First-principles data

Calculations on the band of the antisymmetric C-H stretch of CH3 bonded to Si (6 modes per cell) at the reacting site before the step O-SiMe3* + SiH2Cl2 → O-SiH2Cl* + SiMe3Cl (earlier: SiMe3(NMe2) binds at O-H and loses NMe2 as HNMe2) on α-cristobalite SiO2(101) with 4.9 single silanols per nm² (1.6 nm² cell) with rev-vdW-DF2 yield a ⟨d⟩ of the stretching bonds of 1.103 angstrom.